At the PBEsol on HSE06 geometries level, a Zr vacancy in zircon-type ZrSiO4 (-1 charge state, S = 1/2, symmetry close to C1) (remark: this charge is never the stable one; the state is in doubt) shows a spin population summed over all O atoms of 1.02 electrons, a spin population summed over all Si atoms of -0.01 electrons and a spin population summed over all Zr atoms of -0.01 electrons.
At the DD-PBE0 on HSE06 geometries level, Zr on Y's site next to a vacancy of Y in cubic Y2O3 (Ia-3) (charge -1, spin 1/2, on the Y site with 6 O at a mean 2.28 Å and the Y site with 6 O at a mean 2.28 Å, about C1 symmetry) (remark: this charge is never the stable one) shows a spin population summed over all O atoms of 1.02 electrons, a spin population summed over all Y atoms of -0.02 electrons and a spin population summed over all Zr atoms of 0.00 electrons.